Computed values

r2SCAN predicts that a neutral Sb-on-Ti antisite defect in Hf3Ti2Sb3 in P6_3/mcm (32-atom cell) has a mean outward relaxation of the nearest neighbours around the defect of 0.097 angstrom and a largest atomic shift in the host crystal of 0.167 angstrom.

HSE06 gives neutral O in an interstitial position in Ba2Au3Si in Pmm2 (24-atom cell) a D(E) averaged from about 0.4 eV below to about 0.4 eV above EF of 0.326 states/eV per atom.

HSEsol gives the FeRhCu2(100) surface in I-4m2 (3.7 Å film) a D(E) averaged from about 0.2 eV below to about 0.2 eV above EF of 0.293 states/eV per atom and a largest single-site spin moment (m_max) of 3.597 μB.

PBEsol gives RhPdZnGa in P4mm (remark: without LO-TO splitting) a highest optical phonon frequency at Γ of 221 cm-1.

r2SCAN predicts that Ni8Al in I4/mmm has a D(E) averaged from about 0.4 eV below to about 0.4 eV above EF of 1.012 states/eV per atom, a spin polarisation in the vicinity of the Fermi level of -62.71 % and a largest single-site spin moment (m_max) of 0.599 μB.

LDA gives NbW4S10 in Cm a D(E) averaged from about 0.4 eV below to about 0.4 eV above EF of 0.247 states/eV per atom.

r2SCAN gives MgNiSi in P4/nmm a unit-cell edge length a of 3.868 angstrom and a cell parameter along the c axis of 5.975 angstrom.

v2-sregTM predicts that the HgAsP(11-20) surface in R3m (8.7 Å film) has a valence band maximum below the vacuum level of 4.7 eV.